Calculated properties

hexagonal BN, B–N defect pair (BN–NB), at the measured lattice, charge -1, spin 1/2, about C1 symmetry, nucleus: B with 2 N at 1.38 to 1.47 Å and 1 B at 1.60 Å, 1.6 Å from the atom with the most spin; DD-PBE0 on HSE06 geometries (remark: this charge is never the stable one); isotropic ¹¹B hyperfine coupling constant: -5.05 MHz; A_dip(¹¹B) (A∥ = A_iso + 2A_dip): 16.6 MHz; CQ(¹¹B): 2.71 MHz; net unpaired spin inside the atomic Voronoi polyhedron: 0.259 electrons